## clean W(110) surface, H2 adsorbed on a full inhibitor layer of acetic acid (bound by AcOH → C2H3O2* + ½ H2; 7.4 per nm²), 1.48 nm² cell
rev-vdW-DF2//r2SCAN+rVV10 results
remark: r2SCAN+rVV10 missed its lab check on layers' densities and losses
E_ads of the molecule (negative = bound): -0.04 eV

## amorphous Al2O3 film surface with an areal OH density of 7.2/nm², GeH4 adsorbed, 1.11 nm² cell
r2SCAN+rVV10 results
remark: not checked against measurements; includes a surface proton's move; one patch of a glass that a learned potential made; the slab has a lower form
E_ads of the molecule (negative = bound): -0.43 eV

## a-Si3N4 surface bearing 4.3 NH2 groups and 4.3 NH groups per nm², tetrakis(dimethylamido)hafnium adsorbed, 1.16 nm² cell
ωB97M-V//r2SCAN+rVV10 results
remark: not checked against measurements; one patch of a glass that a learned potential made; the adsorbed molecule has a nearly broken bond; the slab has a lower form
E_ads of the molecule (negative = bound): -1.46 eV

## amorphous SiO2 film surface with an areal OH density of 4.1/nm², H2O adsorbed on a full inhibitor layer of trimethoxy(propyl)silane (bound by Si(nPr)(OMe)3 + H* → SiC5H13O2* + CH4O; 2.8 per nm²), 1.45 nm² cell
rev-vdW-DF2//r2SCAN+rVV10 results
remark: r2SCAN+rVV10 missed its lab check on layers' densities and losses; one patch of a glass that a learned potential made; the slab has a lower form
E_ads of the molecule (negative = bound): -0.39 eV

## clean Ru(0001) surface, methoxytrimethylsilane adsorbed, 1.01 nm² cell
rev-vdW-DF2//r2SCAN+rVV10 results
remark: this method missed its lab check on desorption
E_ads of the molecule (negative = bound): -0.74 eV